With r2SCAN+rVV10, we obtain for ScY2Si2 in No. 127 a density of 4.18 g/cm³, an energy above competing phases of -5 meV/atom, a cohesive energy of 5.36 eV/atom and a states at Fermi level of 0.54 per eV per atom.

With r2SCAN+D4, we obtain for LiBiS2 in Fd-3m a density of 5.46 g/cm³ and an energy above competing phases of -5 meV/atom.

Calculations on BeLiNaF4 in No. 148 with r2SCAN meta-GGA yield a density of 2.29 g/cm³, an energy above competing phases of 21 meV/atom and a cohesive energy of 4.70 eV/atom.

With r2SCAN+rVV10, we obtain for AlInCl6 in No. 5 a density of 3.04 g/cm³, an energy above competing phases of 9 meV/atom and a cohesive energy of 3.41 eV/atom.

With r2SCAN meta-GGA, we obtain for Ga8Cu3V2 in No. 220 a density of 7.06 g/cm³, an energy above competing phases of -25 meV/atom, a cohesive energy of 3.59 eV/atom and a states at Fermi level of 0.22 per eV per atom.

With r2SCAN meta-GGA, we obtain for GaFe7N8 in No. 216 a density of 5.36 g/cm³, an energy above competing phases of 32 meV/atom and a cohesive energy of 4.79 eV/atom.

With DFT (PBEsol), we obtain for LuPt2Si in P63/mmc a density of 14.42 g/cm³ and a states at Fermi level of 0.33 per eV per atom.

Calculations on Li2ScCu2As2 in R-3m with DFT (PBEsol) yield a density of 5.55 g/cm³ and a states at Fermi level of 0.20 per eV per atom.

Calculations on NaSi3BO8 in P-1 with r2SCAN+rVV10 yield a density of 2.82 g/cm³, an energy above competing phases of 0 meV/atom and a cohesive energy of 6.34 eV/atom. Experimentally, NaSi3BO8 (P-1) has a density of 2.776 g/cm³ (reedmergnerite).

Calculations on Sr6N2Te3 in No. 139 with r2SCAN meta-GGA yield a density of 4.56 g/cm³ and a cohesive energy of 3.90 eV/atom.

Calculations on PaBaO2N in No. 127 with r2SCAN meta-GGA yield a density of 8.05 g/cm³, an energy above competing phases of -27 meV/atom and a cohesive energy of 6.76 eV/atom.

With DFT (PBEsol), we obtain for Pb3RhSr in No. 129 a density of 9.58 g/cm³ and a states at Fermi level of 0.43 per eV per atom.